At the PBEsol ΔSCF on r2SCAN+rVV10 geometries level, a surface Mo atom (bonded to H and 10 Mo, and to C of the adsorbate; level with the adsorbate-free surface's top heavy atom; one of 2 alike) beside the adsorbed product of the step Pt(MeCp)Me3 → Pt(MeCp)Me2* + Me* on pristine molybdenum (110) substrate (0.89 nm⁻² coverage) (remark: its lab check passed, but had no case like this; the product may have lower forms) shows a Mo 3d5/2 core-electron binding energy (CEBE) from EF on a scale anchored to one measured line of 227.76 eV and a Mo 3d5/2 chemical shift referenced to the substrate's own Mo 3d5/2 line of -0.14 eV. At the rev-vdW-DF2 level, CCCHCC on the mixed aluminum/cobalt-terminated CoAl (110) surface shows a smallest bond length between C of the adsorbate and Co of the surface of 1.82 Å, a smallest bond length between C of the adsorbate and Al of the surface of 2.14 Å, a length of the longest C-C bond within the adsorbed species of 1.42 Å and a carbon–hydrogen bond length in the adsorbate of 1.10 Å.